{"compound": "In3GaSe2S2", "space_group": "R3m, No. 160", "system": "+3% uniaxial strain along [11-20], other dimensions held", "method": "PET-OMat-S+D3(BJ) (machine-learned potential)", "energy relative to the unstrained cell [meV/atom]": 5.272, "uniaxial stress, positive in tension [GPa]": 2.076}
{"compound": "MgZnS2", "space_group": "P3m1", "system": "+1.2% biaxial strain in the (0001) plane", "method": "DFT (PBEsol)", "energy relative to the unstrained cell [meV/atom]": 1.795, "mean in-plane stress, positive in tension [GPa]": 1.347}
{"compound": "Zr2S", "space_group": "P63/mmc, No. 194", "system": "+1.5% uniaxial strain along [0001], other dimensions held", "method": "PET-OMAD-S (machine-learned potential)", "energy relative to the unstrained cell [meV/atom]": 2.939, "uniaxial stress, positive in tension [GPa]": 3.158}
{"compound": "Ru5Ni", "space_group": "P-6m2, No. 187", "system": "+3.6% uniaxial strain along [1-100]", "method": "PET-OMat-S (machine-learned potential)", "energy relative to the unstrained cell [meV/atom]": 20.34, "uniaxial stress, positive in tension [GPa]": 13.19}
{"compound": "MgPb5SSe5", "space_group": "P2/m", "system": "+1.5% biaxial strain in the (001) plane", "method": "DFT-LDA", "energy relative to the unstrained cell [meV/atom]": 2.991, "mean in-plane stress, positive in tension [GPa]": 1.226}
{"compound": "nickel(II) tungstate", "space_group": "P2/c, No. 13", "system": "+3% biaxial strain in the (100) plane", "method": "SevenNet-l3i5 (machine-learned potential)", "remark": "not the ground state", "energy relative to the unstrained cell [meV/atom]": 13.87, "mean in-plane stress, positive in tension [GPa]": 6.601}
{"compound": "rocksaline MgMoN2", "system": "+2% uniaxial strain along [0001]", "method": "AM05", "energy relative to the unstrained cell [meV/atom]": 5.736, "uniaxial stress, positive in tension [GPa]": 9.951}
{"compound": "In3Al2N2P3", "space_group": "R3m", "system": "+1.2% uniaxial strain along [1-100]", "method": "r²SCAN+D4", "energy relative to the unstrained cell [meV/atom]": 0.888, "uniaxial stress, positive in tension [GPa]": 1.377}
{"compound": "Mg2AgZn2Hg", "space_group": "C2/m, No. 12", "system": "+2.25% biaxial strain in the (001) plane, other dimensions held", "method": "hybrid DFT (HSE06)", "remark": "doubtful", "energy relative to the unstrained cell [meV/atom]": 9.193}
{"compound": "ordered AlP0.6As0.4", "space_group": "R3m, No. 160", "system": "-1.2% biaxial strain in the (0001) plane", "method": "GFN1-xTB (tight binding)", "energy relative to the unstrained cell [meV/atom]": 2.932, "mean in-plane stress, positive in tension [GPa]": -1.863}
{"compound": "Mg3ZnO4", "space_group": "P3m1", "system": "-1% uniaxial strain along [0001]", "method": "rigid-ion Morse (force field)", "energy relative to the unstrained cell [meV/atom]": 0.455, "uniaxial stress, positive in tension [GPa]": -1.180}
{"compound": "PbCdSn2Te4", "space_group": "P2/m, No. 10", "system": "-1.6% uniaxial strain along [001]", "method": "DFT (r2SCAN)", "energy relative to the unstrained cell [meV/atom]": 1.243, "uniaxial stress, positive in tension [GPa]": -0.771}